Simulation summary

Within rev-vdW-DF2, CH3CHI adsorbed on Mo(110) precovered with 10.7 F per nm² (1.12 nm² cell) (remark: the layer rearranges into a higher form than its reference, and a lower one may exist; an adsorbed state may be short-lived; the layer has a lower arrangement that the search missed) is found to have a smallest bond length between C of the adsorbate and Mo of the surface of 2.23 Å, a smallest bond length between I of the adsorbate and Mo of the surface of 2.90 Å, a longest C-H bond length in the adsorbate of 1.12 Å, an intramolecular C–C bond length of the adsorbed species of 1.52 Å and a carbon–iodine bond length in the adsorbate of 2.27 Å.